Calculated properties

| compound | case | functional | remark | O 1s photoelectron peak position on a vacuum-referenced binding-energy scale calibrated with one experimental line [eV] | XPS chemical shift of O 1s from the substrate component [eV] | O 1s CLS in the initial-state approximation, relative to the substrate peak [eV] | final-state contribution to the O 1s core-level shift relative to the substrate peak [eV] |
|---|---|---|---|---|---|---|---|
| pristine am-InGaZnO$_4$ surface | surface O atom (bonded to 2 Ga; 0.4 Å below the surface's top heavy atom) | r2SCAN ΔSCF on r2SCAN+rVV10 geometries | its lab check passed, but had no case like this; one small patch, and a learned potential made the glass | 535.70 | -0.34 | -0.66 | 0.32 |